First-principles data

The reaction O-SiH(NMe2)2* + NH2 → O-SiH(NMe2)(NMeCH2)* + NH3 (hydrogen abstraction by a radical; following O-H* + SiH(NMe2)3 → O-SiH(NMe2)2* + HNMe2; the grafted Si is bonded to one O of the surface) on α-cristobalite SiO2(101) slab with 4.9 single Si–OH groups per square nanometer of surface (1.63 nm² surface cell) was studied in HSE06-D3(BJ)//r2SCAN+rVV10 with a ωB97M-V cluster correction (remark: not checked against measurements; no other adsorption site was searched), where its adsorption energy before reaction (negative if bound) equals -0.22 eV.
Within RPBE//r2SCAN+rVV10, the reaction P(SiH3)3(g) → P(SiH3)2* + SiH3* (dissociative adsorption) at two neighbouring rebonded atoms at a step's foot (bare Si and bare Si) on otherwise hydrogen-terminated Si(001) 2x1 surface with rebonded SB-type steps (surface cell area 4.73 nm²) (remark: not checked against measurements) is found to have an adsorption energy before reaction (negative if bound) of -0.46 eV and a reaction energy (from the separated reactants to the product) of -1.82 eV.